First-principles data

Crystal & System & Functional & Remark & Result \\
\hline
F_O in amorphous In-Ga-Zn-O (In:Ga:Zn = 1:1:2) & site average & HISS & a learned potential made the glass; not checked against measurements & O vacancy filling energy relative to ½F$_{2}$ (q = 0 empty, q = +1 filled, E$_{F}$ at the CBM, negative if exothermic) -4.12 eV; O vacancy filling energy relative to ½F$_{2}$ (q = +2 empty, q = +1 filled, E$_{F}$ at the CBM, negative if exothermic) -5.23 eV \\
F_O in amorphous In-Ga-Zn-O (In:Ga:Zn = 3:1:1) & where the host O had one 1.83 Å bond to Ga and two bonds to In of 2.07 and 2.20 Å & HISS & a learned potential made the glass; not checked against measurements; one site in one model & O vacancy filling energy relative to ½F$_{2}$ (q = 0 empty, q = +1 filled, E$_{F}$ at the CBM, negative if exothermic) -3.64 eV; O vacancy filling energy relative to ½F$_{2}$ (q = +2 empty, q = +1 filled, E$_{F}$ at the CBM, negative if exothermic) -4.59 eV \\
substitutional nitrogen impurity (N_O) in low-density (5.53 g cm⁻³) amorphous InGaZnO$_{4}$ & O site with Zn–O bonds of 2.07 and 2.17 Å and In–O bonds of 2.09 and 2.15 Å before substitution & DFT (r2SCAN) & a learned potential made the glass; not checked against measurements, and a related check on crystals missed; one site in one model & O vacancy filling energy relative to ½N$_{2}$ (q = 0 empty, q = -1 filled, E$_{F}$ at the CBM, negative if exothermic) 0.84 eV; O vacancy filling energy relative to ½N$_{2}$ (q = +2 empty, q = -1 filled, E$_{F}$ at the CBM, negative if exothermic) 1.12 eV \\
O-site N in amorphous In-Zn mixed oxide ([In]:[Zn] = 1:1) & O site with Zn–O bonds of 1.96 and 2.22 Å and In–O bonds of 2.09 and 2.14 Å before substitution & hybrid DFT (HSE06) & a learned potential made the glass; not checked against measurements, and a related check on crystals missed; one site in one model & O vacancy filling energy relative to ½N$_{2}$ (q = 0 empty, q = -1 filled, E$_{F}$ at the CBM, negative if exothermic) 1.17 eV; O vacancy filling energy relative to ½N$_{2}$ (q = +2 empty, q = -1 filled, E$_{F}$ at the CBM, negative if exothermic) 1.94 eV \\